First-principles data

Calculations on AgMg8Hg7Te16 (P-4) with r2SCAN yield an energy of formation of -0.6 eV per atom. With r²SCAN+rVV10, we obtain for LiSn2O3(OH)3 (Pnma) an energy of formation of -1.7 eV per atom. Calculations on rhombohedral Ra-Pt compound Ra2Pt (R3m) with r²SCAN+rVV10 yield an energy of formation of -0.4 eV per atom. Calculations on monoclinic silver nickelate (P21/m) with r2SCAN yield an energy of formation of -0.7 eV per atom. Calculations on monoclinic HfSn3O8 (hafnium tin oxide) (P2/m) with r2SCAN yield an energy of formation of -2.3 eV per atom. With r²SCAN+rVV10, we obtain for rhombohedral Cs3Ga13As10 (cesium gallium arsenide) (R-3) an energy of formation of -0.4 eV per atom. With r²SCAN+rVV10, we obtain for trigonal SrSn2TeSe2 (P-3m1) an energy of formation of -1.0 eV per atom. Calculations on Y7IrO12 (R-3) with HSE06 yield an energy of formation of -3.3 eV per atom.